DFT results

Within r²SCAN, rhombohedral Cr$_{2}$HfN$_{4}$V(11-20) (#160) (film 7.6 angstroms in thickness) (remark: doubtful) is found to have an average nearest-neighbor distance of 2.001 angstrom, a film thickness t from the outermost nuclear positions of 6.311 angstrom and a shortest interatomic distance d$_{min}$ of 1.856 angstrom.

Within HSE, orthorhombic SiTaV(001) (#62) (film 7.8 angstroms in thickness) (remark: doubtful: it includes the strain energy of another functional's geometry) is found to have a surface energy σ of 3.17 J m-2.

tetragonal Ga$_{2}$MgTi$_{2}$ (#127) was studied in PET-MAD-S 1.6 (machine-learned potential), where its elastic constant C$_{44}$ equals 99.79 GPa, its Hill-averaged Poisson ratio equals 0.264, its v$_{L}$ (polycrystal) equals 5.677 km/s, its isotropic aggregate V$_{S}$ equals 3.216 km/s and its Debye characteristic temperature from elastic data equals 415.2 K.

Si substituting for Rh in RhSn2 (I4/mcm) (1 in 8) was studied in WC (remark: doubtful: it includes the strain energy of another functional's geometry), where its substitution energy E$_{sub}$ equals 2.07 eV.

monoclinic Ba$_{3}$Ge$_{2}$In$_{4}$ (#12) was studied in PET-OMat-S (machine-learned potential), where its bulk modulus K equals 29 GPa.

Within PET-MAD-S 1.6+D3(BJ) (machine-learned potential), rhombohedral strontium hexafluorotitanate (SrTiF$_{6}$) (#166) is found to have an elastic constant C$_{44}$ of 21.64 GPa, a Hill-averaged Poisson ratio of 0.335, a v$_{L}$ (polycrystal) of 5.020 km/s, an isotropic aggregate V$_{S}$ of 2.502 km/s and a Debye characteristic temperature from elastic data of 357.9 K.

Within SevenNet-l3i5 (machine-learned potential), a neutral Li-site vacancy in tetragonal LiNaRb$_{2}$Te$_{2}$ (#115) (supercell size: 24 atoms, reference: pure elements) is found to have a defect formation enthalpy ΔH$_{f}$ of 1.67 eV.

Within HISS, a Si-on-Al substitution (site 3 of 3) in trigonal Al$_{2}$Co$_{3}$Mn (#164) (1/12 substitution) is found to have a N(E) within ~0.4 eV of E$_{F}$ of 0.304 states/eV per atom, a spin polarisation in the vicinity of the Fermi level of -28.33 %, a net magnetic moment of the simulation cell (spin only) of 45.68 μ_B and a largest local magnetic moment (spin contribution) of 3.798 μ_B.

tetragonal Pb$_{3}$Se$_{4}$Sn(100) (#139) (film 12.1 angstroms in thickness) was studied in HSE, where its theoretical lowest direct bandgap equals 1.244 eV.

triclinic Al$_{5}$As$_{6}$Ga$_{3}$In$_{4}$P$_{6}$ (#1) was studied in GGA-PBEsol, where its volume equals 23.1 A^3/atom.

Within HSE, tetragonal Al$_{5}$Rh$_{4}$Ta(110) (#123) (film 8.3 angstroms in thickness) is found to have a theoretical electronic band gap of 0.00 eV.

A (100) film of CaFe2SiP (about 8 Å thick, with Ba for the outermost Ca) was studied in HSE, where its net magnetization equals 1.00 μ_B/atom.

Pd2Te3 (P-3m1) was studied in r²SCAN, where its E$_{f}$ equals -0.34 eV atom⁻¹.

Within GGA-PBEsol, monoclinic Cu$_{2}$HfSe$_{3}$ (#11) is found to have a theoretical electronic band gap of 0.28 eV.

tetragonal Pt$_{8}$Zr (#139) was studied in SevenNet-0 (machine-learned potential), where its E$_{f}$ equals -0.47 eV atom⁻¹.

Within PET-OMAD-S (machine-learned potential), SrPd2P4 (I4/mmm) (remark: without LO-TO splitting) is found to have a top zone-centre optical mode of 511 cm-1.

orthorhombic CrSn$_{2}$ (#70) was studied in GGA-PBEsol (remark: not the ground state), where its E$_{f}$ equals 0.34 eV atom⁻¹.

tetragonal Bi$_{4}$SeY$_{5}$(100) (#87) (film 19.4 angstroms in thickness) was studied in vdW-DF-cx (remark: doubtful), where its N(E) within ~0.2 eV of E$_{F}$ equals 0.314 states/eV per atom.

Heusler GaNi$_{2}$Ta was studied in HSE (remark: doubtful: it includes the strain energy of another functional's geometry), where its E$_{f}$ equals -0.41 eV atom⁻¹.

W6S8Te3Se (Cm) was studied in r2SCAN+D3(BJ) (remark: doubtful: it includes the strain energy of another functional's geometry), where its E$_{f}$ equals -0.65 eV atom⁻¹.

A Ni-on-Si substitution (site 2 of 3) in β′-Mg$_{9}$Si$_{5}$ (1/10 substitution) was studied in r²SCAN, where its substitution energy E$_{sub}$ equals 0.76 eV.

A P-on-N substitution (site 2 of 2) in monoclinic CaGaLiN$_{2}$ (#14) (1/16 substitution) was studied in HSE, where its theoretical widest gap in the density of states around E$_{F}$ equals 3.176 eV and its theoretical energy gap between occupied and unoccupied states equals 3.176 eV.

An Ag-on-Ta substitution in cubic tantalum carbide (1/27 substitution) was studied in HSE, where its substitution energy E$_{sub}$ equals 6.02 eV.

Within HSE, Sr2PtCuAl4 (Pm) is found to have a volume of 22.1 A^3/atom.

Th2CuAgAs2O2 (P-4m2) was studied in r²SCAN, where its theoretical electronic band gap equals 0.00 eV.

The (100) surface of SrFeB (P4/nmm) (5.5 Å film) was studied in optB88-vdW, where its work function φ equals 2.55 eV.

Sc substituting for Zr in ZrTiPd2Cu2In2 (P-4m2) (1 in 4) was studied in N12, where its substitution energy E$_{sub}$ equals -0.22 eV.

monoclinic PS$_{4}$V (#12) was studied in HSE06+D3(BJ) (remark: doubtful), where its theoretical electronic band gap equals 0.47 eV.

A neutral Ni-site vacancy (next to 3 Ga, 4 Ni, 3 Sc and 1 Ti) in hexagonal Ga$_{2}$Ni$_{4}$ScTi (#187) (32-atom supercell) was studied in SCAN+rVV10, where its N(E) within ~0.4 eV of E$_{F}$ equals 0.661 states/eV per atom.

TaTi3Mo2 (P4/mmm) was studied in MACE-MPA-0 (machine-learned potential), where its bulk modulus K equals 131 GPa.

Within DFT-LDA, a Zr-on-vanadium substitution in monoclinic Ca$_{2}$O$_{3}$V (#12) (1/8 substitution) (remark: doubtful: the moment doesn't fit the electron count, so bands are partly filled on this k-mesh) is found to have a net magnetic moment of the simulation cell (spin only) of 1.344 μ_B and a largest local magnetic moment (spin contribution) of 2.700 μ_B.

tetragonal Ga$_{2}$Pt$_{2}$Zn(100) (#127) (film 10.4 angstroms in thickness) was studied in HISS, where its work function φ equals 4.96 eV.